DFT results

Task: estimate the r2SCAN+rVV10 result for C2H5F6N2Sb (space group P21/c).
Answer: N 2p PDOS per atom integrated over occupied states 3.8, occupied N 2p band center relative to the valence band maximum -3.13 eV, H 1s PDOS per atom integrated over occupied states 0.6, occupied H 1s band center relative to the valence band maximum -4.92 eV, F 2p PDOS per atom integrated over occupied states 5.6 and occupied F 2p band center relative to the valence band maximum -1.72 eV